ferroelectric Pca2_1 Hf0.5Zr0.5O2(001) film sandwiched between Pd(110) electrodes under short-circuit conditions, 8 cation planes thick, ordered alloy, fcc Pd strained to fit the film, abrupt single-domain model, polarization counted from cubic fluorite, polarized from bottom to top, with one O moved from the film's outermost layer into the electrode at the top interface, one per 79 Å², neutral cell / spin-polarized r2SCAN+rVV10 on geometries relaxed without spin (remark: the same calculation in r2SCAN+rVV10 missed its lab check; an electrode reconstructed; the defect may be spread over several sites) / energy change on moving that oxygen atom into the electrode: 3.58 eV
a shorted capacitor of polar (Pca21) HfO2 (001) between IrAl(110) electrodes, 8 cation planes thick, CsCl-type IrAl strained to fit the film, abrupt single-domain model, polarization counted from cubic fluorite, polarized from bottom to top, with one O moved from the film's outermost layer into the electrode at the top interface, one per 79 Å², neutral cell / r2SCAN+rVV10 (remark: this method missed its lab check) / energy change on moving that oxygen atom into the electrode: 3.98 eV
shorted HfO2-based FeCAP (Pca21 phase, (001) orientation) with CoSi2(001) electrodes terminated by cobalt, 8 cation planes thick, fluorite-type CoSi2 strained to fit the film, abrupt single-domain model, polarization counted from cubic fluorite, polarized from bottom to top, with one O moved from the film's outermost layer into the electrode at the top interface, one per 52 Å², neutral cell / RPBE on r2SCAN+rVV10 geometries (remark: the same calculation in r2SCAN+rVV10 missed its lab check; the electrode is strained by up to 5.6%) / energy change on moving that oxygen atom into the electrode: 3.14 eV
a shorted capacitor of polar (Pca21) ZrO2 (001) between RhAl(110) electrodes, 8 cation planes thick, CsCl-type RhAl strained to fit the film, abrupt single-domain model, polarization counted from cubic fluorite, polarized from bottom to top, with one O moved from the film's outermost layer into the electrode at the top interface, one per 80 Å², neutral cell / PBEsol with a finer k-mesh on r2SCAN+rVV10 geometries (remark: the same calculation in r2SCAN+rVV10 missed its lab check; an electrode reconstructed; the defect may be spread over several sites; includes a slide or shear of the stack) / energy change on moving that oxygen atom into the electrode: 2.70 eV
ferroelectric Pca2_1 HfO2(001) film sandwiched between Mo(110) electrodes under short-circuit conditions, 8 cation planes thick, bcc Mo strained to fit the film, abrupt single-domain model, polarization counted from cubic fluorite, polarized from bottom to top, with one O moved from the film's outermost layer into the electrode at the bottom interface, one per 79 Å², neutral cell / LDA on r2SCAN+rVV10 geometries (remark: the same calculation in r2SCAN+rVV10 missed its lab check) / energy change on moving that oxygen atom into the electrode: 2.58 eV
RhAl/HfO2/RhAl capacitor (polar Pca2_1 (001) film, (110) electrodes, short-circuited), 8 cation planes thick, CsCl-type RhAl strained to fit the film, abrupt single-domain model, polarization counted from cubic fluorite, polarized from bottom to top, with one O moved from the film's outermost layer into the electrode at the bottom interface, one per 79 Å², neutral cell / PBEsol with a finer k-mesh on r2SCAN+rVV10 geometries (remark: the same calculation in r2SCAN+rVV10 missed its lab check; an electrode reconstructed) / energy change on moving that oxygen atom into the electrode: 2.09 eV